Computed values

Q: What does B2GP-PLYP-D3(BJ)//ωB97X-D3(BJ) give for the gas-phase dissociative ionization e⁻ + Ru(CO)4(thf) → Ru(CO)3(thf)⁺ + CO + 2 e⁻ (thf: tetrahydrofuran) (remark: not checked against measurements)?
A: The thermochemical onset at 0 K is 8.06 eV.

Q: What does RPBE//rev-vdW-DF2 give for CH₂CN(ads) → CH₂(ads) + CN(ads) on TaSi₂(101̄2) with Si termination (remark: the surface itself rearranges)?
A: The activation energy from the adsorbed reactant is 0.54 eV.

Task: estimate the PBEsol ΔSCF on r2SCAN+rVV10 geometries result for a C atom (in C2H6Si; bonded to 3 H and Si) of the adsorbed product of the step SiMe3* → SiMe2* + Me* (earlier: SiMe3(NMe2) dissociates at its bond to NMe2) on clean Mo(110) (surface concentration Γ = 0.89 nm⁻²) (remark: not checked against measurements; the product may have lower forms).
Answer: C 1s core-level shift vs. C bound to 3 H and Si in gas-phase DMATMS after adding the work function of the adsorbate-free surface -1.04 eV

Task: estimate the r2SCAN+rVV10 result for the 2×1-reconstructed Si₀.₅Ge₀.₅(100) surface, one H per dimer atom, after 3.3 H per square nanometre are replaced by I (1.23 nm² slab cell) (remark: one random arrangement of the alloy).
Answer: initial-state mean Bader charge of the surface germanium atoms that go on to bond 1 added I 0.14 e, mean atoms-in-molecules (AIM) Bader charge after the modification for surface Ge having 1 added I in its coordination shell 0.08 e, mean length of the intact back bonds to Ge, Si before the modification (surface Ge bonded to 1 I of the added atoms) 2.431 Å and mean length of the intact back bonds to Ge, Si after the modification (surface Ge bonded to 1 I of the added atoms) 2.436 Å

Task: estimate the r2SCAN with HSE06 band edges result for Mo on Sn's site in rutile SnO2 (space group P42/mnm) (remark: a further charge may be stable).
Answer: highest stable defect charge state 2 e and minimum stable charge state 0.00 e

Task: estimate the ωB97M-V//ωB97X-D3(BJ) result for gaseous AlMeI (name: iodo(methyl)aluminium) (remark: not checked against measurements).
Answer: IP_vert 7.46 eV, vertical electron affinity EA_v 1.32 eV, EA_ad 1.87 eV and vertical detachment energy (VDE) of the anion 2.20 eV

Task: estimate the r2SCAN+rVV10//rev-vdW-DF2 result for the reaction H2* → 2 H* on Ir(111) precovered with 6.8 I per nm² (1.03 nm² cell) (remark: the same calculation in rev-vdW-DF2 missed its lab check on clean surfaces' barriers; an adsorbed state may be short-lived; getting through the layer probably has a higher barrier; no saddle was found on the path).
Answer: E_max(proposed path) − E(adsorbed reactant) 0.10 eV

Q: What does RPBE + defect scattering theory give for substitutional Cl (Cl_W) in the off-centre configuration in pentatungsten trisilicide (space group I4/mcm) (W-16k site) (remark: not checked against measurements; spin-orbit coupling would change it)?
A: The average residual resistivity per at.% over crystal directions, dilute limit is 54.6 μΩ cm per at.%.